Computed values

Crystal	Symmetry	System	Functional	Remark	Effective activation energy for diffusion along c via the Nb antisite-vacancy pair at 300 °C (formation + migration) [eV]
tetragonal Al3Nb	I4/mmm	D0_22 structure, 0.2 at.% excess Al	r2SCAN + dilute-defect thermodynamics	this method missed its lab check on diffusion in compounds; uses lower magnetic states in which it wasn't relaxed	8.38